crystal & system & functional & remark & core-level C 1s binding-energy shift (relative to C bonded to O and 2 C in gaseous Hthd, 1.25, 1.43 and 1.53 Å from its heavy neighbours) [eV] \\
\hline
SiO2 (amorphous, Si-CH3 coverage 4.1 nm⁻²) & C atom (in C11H20O2; bonded to O and 2 C, and to C of the surface) of reacted 2,2,6,6-tetramethyl-3,5-heptanedione (enol) (turned into C12H23O2 (with CH3 from the slab, on Si)), adsorbed at a surface density of 0.34 × 10¹⁴ per cm² & HSE06 ΔSCF on r²SCAN+rVV10 geometries & not checked against measurements; one small patch, and a learned potential made the glass; other products may be lower & -0.86 \\